formula  symmetry  case  functional  remark  ¹⁷⁷Hf Fermi contact hyperfine interaction [MHz]  ¹⁷⁷Hf anisotropic hyperfine parameter b (A∥ = a + 2b) [MHz]
monoclinic HfO2  P21/c  Mg on Hf's site next to a vacancy of O, charge -1, spin 1/2, on the O site with 3 Hf at a mean 2.08 Å, about C1 symmetry, nucleus: Hf with 6 O at 2.04 to 2.23 Å, 3.39 Å from the atom with the most spin  PBEsol on HSE06 geometries  hardly checked against measurements for such a metal; the orbital term is left out, and may be large; the isotropic part lacks core polarization  131  10.8
hafnon (hafnium silicate)  -  hafnium vacancy defect (Vac_Hf), charge -3, spin 1/2, about Cs symmetry, nucleus: Hf with 8 O at 2.08 to 2.30 Å, 4.23 Å from the atom with the most spin  DD-PBE0 on HSE06 geometries  this charge is never the stable one; the isotropic part lacks core polarization  -1.31  0.13